| Formula | Space group | Case | Theory | Remark | Result |
|---|---|---|---|---|---|
| hexagonal WSe2 (2H, P63/mmc) with 12.5% Nb occupancy of the W site (2.0×10²¹ Nb atoms/cm³) | - | ordered uncharged dopants in a bulk layered crystal, r2SCAN+rVV10-optimized lattice of the undoped material, spin-orbit effects ignored | TASK on r²SCAN+rVV10 geometries | the same calculation in HSE06 missed its lab check; the sampled k-points may miss some valleys | optical effective mass of the undoped host with the same number of holes in a jellium background 0.873 m₀; bare plasma energy of the undoped host with the same number of holes in jellium 1.78 eV |
| F in place of one Si atom 2.8 Å below the Si/Ti-terminated C54-TiSi2(131) surface | - | axes a < b < c | BEEF-vdW on rescaled rev-vdW-DF2 geometries | the same calculation in rev-vdW-DF2 missed its lab check on pure metals | substitution energy of F for Si (F referenced to gas-phase HF minus ½ H2, Si to solid Si) 1.96 eV; solute segregation energy (zero at the corresponding site 4.6 Å deep, negative where this site is more stable) -0.10 eV |
| BHF on Pt(111) | - | - | rev-vdW-DF2 | - | shortest adsorbate-to-substrate B–Pt bond distance 2.01 Å; boron–hydrogen bond length in the adsorbate 1.21 Å; boron–fluorine bond length in the adsorbate 1.32 Å |
| HfO2 | - | primary knock-on oxygen atom, monoclinic baddeleyite structure, axes a < b < c, β = 99°, bonded to 3 Hf, 192-atom cell at 0 K, kicked about 3° off the line of one of its bonds, away from that neighbour, 33° from pointing at a bonded neighbour, 112° from the c axis, on a line that passes 1.0 Å from the O atom 2.3 Å ahead | r²SCAN molecular dynamics | not checked against measurements | total formation energy of the relaxed defects left by a recoil of 29.7 eV 4.83 eV |
| isolated Na⁰–Kr⁰ atom pair | - | lowest state found, referenced to the free atoms | scalar-relativistic Hartree-Fock | not checked against measurements | pair interaction energy at an interatomic distance of 0.2 Å 7624.0 eV; pair interaction energy at an interatomic distance of 0.25 Å 4802.5 eV; pair interaction energy at an interatomic distance of 0.3 Å 3151.6 eV; pair interaction energy at an interatomic distance of 0.35 Å 2145.2 eV; pair interaction energy at an interatomic distance of 0.4 Å 1515.1 eV; pair interaction energy at an interatomic distance of 0.45 Å 1108.7 eV |
| the reaction O2* → 2 O* on Rh(111) precovered with 1.9 (EtCp) per nm² | - | 1.57 nm² cell | RPBE//rev-vdW-DF2 | - | intrinsic activation energy of the surface step, from the adsorbed reactant 0.09 eV; reverse activation energy relative to the separately adsorbed products 2.82 eV |
| InSb | No. 216 | titanium replacing indium at the intrinsic stacking fault on the (111) plane, q = +1, with respect to the same defect in the bulk on the polar fault's low-energy side | HSE06 on r²SCAN geometries (VASP) | not checked against measurements; uncertain by about 0.005 eV from the potential step across the fault | site energy at 0.5 Å from the fault center toward the cation face (hexagonal stacking) -0.068 eV; relative energy of the site in a hexagonally stacked layer 3.3 Å from the fault centre towards the anion-terminated face -0.053 eV |
| Cu(hfac)2 adsorbed on Al-terminated θ-CuAl2(001) precovered with 3.8 C2H5 per nm² | - | 1.83 nm² cell, hfac: hexafluoroacetylacetonate | r²SCAN+rVV10//rev-vdW-DF2 | the same calculation in rev-vdW-DF2 missed its lab check on clean surfaces; the surface itself rearranges; it may split as it lands | ΔE_ads relative to the clean surface (positive = weaker adsorption) 1.49 eV |
| NiAl | No. 221 | fully relaxed (123)[-1-11] shear deformation | r2SCAN | - | Ni–Ni distance for the most elongated Ni–Ni neighbor pair under 35% shear strain 3.514 Å; Ni–Ni distance for the most elongated Ni–Ni neighbor pair under 36.8% shear strain 3.540 Å; Ni–Ni distance for the most elongated Ni–Ni neighbor pair under 38.5% shear strain 3.566 Å; Ni–Ni distance for the most elongated Ni–Ni neighbor pair under 42% shear strain 3.613 Å; Ni–Ni distance for the most elongated Ni–Ni neighbor pair under 45.5% shear strain 3.657 Å |
| transition state of the gas-phase oxidative addition Ir(EtCp) + CH4 → IrH(EtCp)(CH3) | - | on the triplet potential energy surface, elementary step 2 of 2 | ωB97X-D3(BJ) | - | C–H distance (bond broken in the reaction) 1.46 Å; Mayer bond order (MBO) of the C–H bond cleaved during the reaction 0.39; Ir–C separation for the bond created by the reaction 2.16 Å; MBO(Ir–C) for the bond formed during the reaction 0.66; Ir–H separation for the bond created by the reaction 1.62 Å; MBO(Ir–H) for the bond formed during the reaction 0.62 |
| subsurface interstitial H in stepped Ir(211) | - | adsorbate density 9.6 H nm⁻² (7/cell), lowest-energy subsurface position of the weakest-bound atom for depths down to 2.15 Å, remaining adsorbates on the surface | rev-vdW-DF2 | - | height of H relative to the top atomic plane of the clean surface -1.82 Å; shortest d(H–Ir) 1.77 Å; shortest distance from this hydrogen atom to another hydrogen atom of the layer 2.98 Å; Bader charge of the hydrogen atom -0.03 e |
| amorphous In-Ga-Zn-O (In:Ga:Zn = 2:1:3) | - | In atom (bonded to 5 O at 2.09 to 2.18 Å) (the higher in coupling of 2 such), pristine, quenched model 2 | r²SCAN with semicore states | such values missed their lab check, which had only other elements; a learned potential made the glass | ¹¹⁵In quadrupolar coupling constant C_Q 244 MHz |
| β-Si3N4(0001) with 6.0 OH and 6.0 NH per nm² | - | etch step (*N)SiF3 + HF(g) → *NH + SiF4(g) (HF breaking the last Si-N back bond; once the site has reacted with 2 HF), 1.50 nm² cell | HSE06-D3(BJ)//r²SCAN+rVV10 | r2SCAN+rVV10 missed its lab check on barriers; a higher saddle may lie on the way; the reference surface relaxed to a lower form; the surface is metastable, as it has a lower form | activation energy Ea with respect to the adsorbed reactant state 1.07 eV; ETS (relative to separated reactants) 0.46 eV; reverse activation barrier with respect to the adsorbed final state 1.40 eV |
| gaseous Ti(OiPr)2 | - | name: diisopropoxotitanium | binary-encounter-Bethe (BEB) theory on Hartree-Fock orbitals with an ωB97M-V threshold | not checked against measurements; Hartree-Fock's electronic state may differ from DFT's | k_ion (Maxwellian electrons, kBT = 2 eV) 8.1e-16 m³/s; k_ion (Maxwellian electrons, kBT = 3 eV) 4.7e-15 m³/s; k_ion (Maxwellian electrons, kBT = 5 eV) 2.8e-14 m³/s; k_ion (Maxwellian electrons, kBT = 10 eV) 1.5e-13 m³/s |
| Cl-loss step SiCl2* → SiCl* + Cl* on the ScSi(010) slab (Sc/Si-terminated, bulk cell edges c < a < b) | - | - | harmonic transition-state theory on r²SCAN+rVV10//rev-vdW-DF2 | the same calculation in rev-vdW-DF2 missed its lab check on barriers; the barrier may be far too high, as the path may not begin at the reactant's lowest pose; only an estimate, as no saddle converged | log10 k_fwd (s⁻¹) at 200 °C 6.3; log10 k_fwd (s⁻¹) at 300 °C 7.4; log10 k_fwd (s⁻¹) at 400 °C 8.2; common logarithm of the reaction probability per molecule striking the surface from the gas at 300 °C 0.0 |
| otherwise clean Si(001)-2×1, with one Sb atom just under the site | - | reaction Cl* + H* → HCl(g) (recombinative desorption) at neighbouring atoms of two dimers in one row (Si-Cl and Si-H), 2.36 nm² cell | HSE06-D3(BJ)//r²SCAN+rVV10 | r2SCAN+rVV10 missed its lab check on barriers; its electronic state is in doubt; the saddle may be that of another motion | activation energy barrier (Ea) 2.48 eV; Eb,rev referenced to the adsorbed products 0.06 eV; effective energy barrier including the desorption step (largest climb from any state to any later state) 2.88 eV |
| 2H-WSe2 | No. 194 | substitutional F on the Se site (FSe) | r²SCAN+rVV10 with HSE06 band edges | this method missed its lab check | max. stable charge state q 1 e; lowest stable charge state -1 e |
| Al–Ga co-doped polar o-phase ZrO2 (Pca2_1) with Al on 3.12% and Ga on 3.12% of cation sites, compensated by vacancies on 1.56% of O sites | - | stress-free boundary conditions, one quasirandom Zr30AlGaO63 simulation cell, whole-cell polarization switching that swaps polar and spacer layers | r²SCAN+rVV10 | not checked against measurements | ferroelectric switching barrier 27.0 meV per formula unit; E_reversed − E_initial (dopants fixed in place) 24.6 meV per formula unit; ½ΔP on switching, c-axis component 40.4 μC/cm² |
| reaction Ru(C2H5)Cp(CO)2* → Ru(C2H5)Cp(CO)* + CO* on Ru(0001) precovered with 1.9 (Cp) per nm² | - | supercell area of 1.59 nm² | harmonic transition-state theory on RPBE//rev-vdW-DF2 | may be too fast, as any rise to the separated fragments isn't counted; the reactant is unbound in this method, so this means little | log10 k_fwd (s⁻¹) at 200 °C 13.0; log10 k_fwd (s⁻¹) at 300 °C 13.1; log10 k_fwd (s⁻¹) at 400 °C 13.1 |
| amorphous SiO2 surface model (OH coverage = 4.1 nm⁻²) | - | band of the torsion of OH bonded to Si (mixed with the bend of OH bonded to Si; the higher in wavenumber of 2 such; one mode per cell) at the reacting site after the step O-SiHCl2* + H2O → O-SiHCl(OH)* + HCl (earlier: SiHCl3 binds at O-H and loses Cl as HCl), 1.5 nm² surface cell | r²SCAN+rVV10 | one small patch, and a learned potential made the glass; the product may have lower forms | proportion of the band due to the named motion 53 % |
| aqueous cleavage of the Si-N bond of Si(NH2)2F-NHSiH3 (a cluster model of silicon nitride) by H2O2 (keeping its O-O bond) | - | 3 additional explicit water molecules, 1 M etchant, associative mechanism | LC-ωPBE-D3(BJ)/SMD//B3LYP-D4 | this method missed its lab check; probably overstates the barrier, as another protonated group would leave first; ωB97M-V's Si-N barriers are far below those from measured etch rates | ΔG‡(25 °C, largest rise from reactants or any earlier minimum) 52.3 kJ mol⁻¹; log10 of the per-bond transition state theory rate in s⁻¹ at 25 °C in 1 M etchant 3.6 |
| Mo | No. 229 | freestanding 0.44-nm-diameter nanowire oriented along the [100] direction, 3 atoms/cell | r2SCAN | this method missed its lab check on elements' work functions; partly reconstructed from the ideal cut; magnetic here, unlike the bulk, perhaps spuriously | Φ 3.70 eV |
| amorphous Ga-Zn oxide (Ga:Zn = 1:2) | - | O atom (neighbours Ga at 1.82 Å (which has 3 O), Zn at 1.96 Å (5 O), Zn at 2.04 Å (4 O); 3.03 Å from the defect) at an O vacancy (charge +1; the missing O was bonded to 1 Ga and 2 Zn; nearest metals Zn at 1.4 Å, Ga at 1.8 Å, Zn at 3.0 Å, Zn at 3.3 Å and Ga at 3.4 Å) | r2SCAN | a learned potential made the glass; this form is never the stable one in HSE06 | s-orbital spin population in the atom's PAW sphere 0.004 electrons; p contribution to the atom's net spin in its projector augmented-wave (PAW) sphere 0.055 electrons |
| Cr (single atom) / free-standing pristine 1L 1T-TiS2 | - | - | HSE06+rVV10 on r²SCAN+rVV10 geometries | not checked against measurements; assumes that the spin changes freely | trans-sheet penetration energy barrier measured from the as-landed position 2.13 eV |